DFT results

reaction Ru(CH3)Cp(CO)2(g) + 1/3 CH3OH(g) + 37/6 O2(g) → Ru(s) + 19/3 CO2(g) + 2 CO(g) + 14/3 H2(g) by CCSD(T) with measured sublimation enthalpies => heat of reaction at 298 K (ΔH) -25.44 eV
reaction MoO2Cl2(g) + H2O(g) → Mo(s) + 3/2 O2(g) + 2 HCl(g) by CCSD(T) with measured sublimation enthalpies => heat of reaction at 298 K (ΔH) 6.94 eV